{"compound": "MgO", "system": "Pd substitutional on Mg, Δμi = 0 for all elements, relative to the elemental phases", "method": "HSE", "remark": "a hybrid suits this metal reservoir poorly; not checked against measurements", "defect formation energy of the -2 charge state for EF at the valence band edge [eV]": 15.88}
{"compound": "2H-MoSe2", "system": "Ru interstitial, Δμi = 0 for all elements, relative to the elemental phases", "method": "HSE", "remark": "a lower state may be missing; a hybrid suits this metal reservoir poorly; not checked against measurements", "defect formation energy of the -2 charge state for EF at the valence band edge [eV]": 5.26}
{"compound": "HfSiO4", "space_group": "I41/amd", "system": "interstitial W, with the pure elements as reservoirs", "method": "HSE", "remark": "a lower state may be missing; an unsure finite-size correction; a hybrid suits this metal reservoir poorly; not checked against measurements", "defect formation energy of the +6 charge state for EF at the valence band edge [eV]": -9.83}
{"compound": "trigonal Te", "space_group": "P3121, trigonal", "system": "Si substitutional, dopant-favourable growth limit, (Δμ_Si, Δμ_Te) = (-0.24, 0) eV with respect to the elements", "method": "r2SCAN+rVV10 with HSE06 band edges", "remark": "an unsure finite-size correction; not checked against measurements", "defect formation energy of the -2 charge state for EF at the valence band edge [eV]": 1.90, "ΔHf (EF = E_VBM + Eg/2) [eV]": 1.28}
{"compound": "3R-MoS2", "space_group": "R3m, rhombohedral", "system": "B interstitial, dopant-favourable growth limit, μ_B − μ_B(elemental) = -0.2 eV", "method": "r2SCAN+rVV10 with HSE06 band edges", "remark": "a lower state may be missing; not checked against measurements", "defect formation energy of the +2 charge state for EF at the valence band edge [eV]": 2.94, "defect formation energy of the +1 charge state for EF at the valence band edge [eV]": 2.94, "defect formation energy of the 0 charge state for EF at the valence band edge [eV]": 3.65, "defect formation energy of the -1 charge state for EF at the valence band edge [eV]": 4.35, "ΔHf (EF = E_VBM + Eg/2) [eV]": 3.64}
{"compound": "ferroelectric LiNbO3", "system": "C substitutional on O, dopant-favourable growth limit, (Δμ_C, Δμ_O) = (0, -3.56) eV with respect to the elements", "method": "r2SCAN with HSE06 band edges", "remark": "not checked against measurements", "defect formation energy of the +4 charge state for EF at the valence band edge [eV]": -9.45, "defect formation energy of the +3 charge state for EF at the valence band edge [eV]": -5.69, "defect formation energy of the +2 charge state for EF at the valence band edge [eV]": -2.49, "defect formation energy of the +1 charge state for EF at the valence band edge [eV]": 1.05, "defect formation energy of the 0 charge state for EF at the valence band edge [eV]": 4.37, "defect formation energy of the -1 charge state for EF at the valence band edge [eV]": 7.79}
{"compound": "C40 MoSi2", "system": "Sn substitutional on Si, dopant-favourable growth limit, (Δμ_Sn, Δμ_Si) = (0, -0.49) eV with respect to the elements", "method": "r2SCAN with HSE06 band edges", "remark": "an unsure finite-size correction; not checked against measurements", "defect formation energy of the 0 charge state for EF at the valence band edge [eV]": 1.72, "ΔHf (EF = E_VBM + Eg/2) [eV]": 1.72}
{"compound": "rutile TiO2", "space_group": "P42/mnm, tetragonal", "system": "As substitutional on O, dopant-favourable growth limit, (Δμ_As, Δμ_O) = (0, -3.71) eV with respect to the elements", "method": "r2SCAN with HSE06 band edges", "remark": "an unsure finite-size correction; not checked against measurements", "defect formation energy of the +5 charge state for EF at the valence band edge [eV]": -10.87}